Task: estimate the r2SCAN result for NaLiY2Se4 (space group Cm).
Answer: average of the 6 shortest interatomic distances from the Se site 2.898 Å

Q: What does PBEsol give for elemental selenium (Se) (space group C2/m)?
A: The average of the 6 shortest interatomic distances from the Se site is 2.809 Å.

Q: What does PBEsol give for Ba2SrSeO6 (space group R-3) (on the lattice of Ba2SrTeO6)?
A: The average of the 6 shortest interatomic distances from the Se site is 1.850 Å.

Q: What does PBE give for MgCd2Zn2Se5 (space group C2/m)?
A: The average of the 6 shortest interatomic distances from the Se site is 2.784 Å.